Simulation summary

Calculations on the TiNBr/HgI2 vdW heterojunction with r2SCAN+rVV10 with HSE06 band edges yield a ΔEc (TiNBr relative to HgI2) of -1.43 eV. Calculations on Co3Ni5(012) (P2/m) with r²SCAN yield a work function of 5.0 eV. Calculations on tetragonal AlInAs2(112) [zincblende (110)] with a hexagonal Nb4AlC3(0001) overlayer with r2SCAN+rVV10 with HSE06 band edges (remark: this method failed a lab check: a barrier's change between two metals on one substrate) yield an n-type Schottky barrier of 0.336 eV and a p-type Schottky barrier of 1.06 eV. Calculations on trigonal MgBr2(0001) on cubic MgSe2(100) with r2SCAN+rVV10 yield a work of separation of 0.177 J/m2, a shortest interfacial contact distance of 3.48 Å and an interface dipole Δ of -0.111 eV. Calculations on BeZn2P2 (I-42d) with r²SCAN yield an incompressibility of 85 GPa. Calculations on cubic LiBr(100) on tetragonal Dy2O2Te(101) with r2SCAN+rVV10 yield a work of separation of 0.771 J/m2, a shortest interfacial contact distance of 1.87 Å and an interface dipole Δ of 1.02 eV. With r²SCAN, we obtain for LaRuSi (P4/nmm) a ρ of 6.86 g cm⁻³, an energy relative to competing phases of -32 meV per atom, a crystal binding energy relative to isolated atoms of 5.81 eV atom⁻¹ and a total density of states (TDOS) at EF of 0.73 per eV per atom. Calculations on GaN with an amorphous SixGe1−xO2 (x = 0.7) overlayer with dielectric-dependent PBE0 (remark: a learned potential made the glass) yield a calculated energy gap of the insulator of 8.15 eV. Calculations on tetragonal CoPt(101) on CsCl-type TmTl(111) with r2SCAN+rVV10 yield a work of separation of 3.37 J/m2, a shortest interfacial contact distance of 2.67 Å and a work function difference (CoPt minus TmTl) of 2.11 eV. Calculations on cubic InSb(100) on rock-salt NaI(100) with r2SCAN+rVV10 yield a work of separation of 0.395 J/m2, a shortest interfacial contact distance of 3.23 Å and an interface dipole Δ of 0.746 eV. Calculations on hexagonal Sc2O2S(0001) on a monoclinic Y2SiO5(10-1) substrate with r2SCAN+rVV10 with HSE06 band edges yield a ΔEv (Sc2O2S relative to Y2SiO5) of 2.15 eV and a ΔEc (Sc2O2S relative to Y2SiO5) of -1.17 eV. Calculations on hexagonal BaNiO3(11-20) on a cubic CdTe(110) substrate with r2SCAN+rVV10 with HSE06 band edges yield a ΔEv (BaNiO3 relative to CdTe) of -1.35 eV and a ΔEc (BaNiO3 relative to CdTe) of 0.551 eV.